orthorhombic Bi4O4TeSe (space group No. 65), -1% uniaxial deformation along [010] by GGA-PBEsol -> strain energy 0.661 meV/atom, stress along the uniaxial loading direction (positive for tension) -0.937 GPa
tetragonal bismuth orthovanadate (space group No. 125), biaxially strained by +1% in the (001) plane by GGA-PBEsol -> strain energy 1.244 meV/atom, mean in-plane stress σ∥ (positive = tensile) 1.585 GPa
CuAl2-type AgIn2, (100) biaxial strain, ε∥ = +3.6%, ε⊥ = 0 by GGA-PBEsol (remark: doubtful) -> strain energy 21.96 meV/atom
monoclinic Ge2SiN4 (space group No. 9), biaxially strained by +1.5% in the (001) plane by GGA-PBEsol (remark: doubtful) -> strain energy 6.579 meV/atom
rock-salt AgCl (space group Fm-3m), +1.5% uniaxial strain along [001] by DFT-LDA -> strain energy 0.804 meV/atom, stress along the uniaxial loading direction (positive for tension) 0.871 GPa
monoclinic ScGa2In3N6 (space group No. 12), +1% uniaxial deformation along [001] by MACE-MPA-0 (machine-learned potential) -> strain energy 0.938 meV/atom, stress along the uniaxial loading direction (positive for tension) 2.553 GPa
ordered W0.5Mo0.5S2, 2D sheet, biaxial in-plane strain ε = +0.75% by PET-OMAD-S (machine-learned potential) -> strain energy 1.731 meV/atom, mean normal membrane stress (tension positive) 1.285 N/m
rutile TiO2 (space group P42/mnm), +1.2% biaxial strain in the (110) plane by rigid-ion Morse (force field) -> strain energy 4.710 meV/atom, mean in-plane stress σ∥ (positive = tensile) 5.875 GPa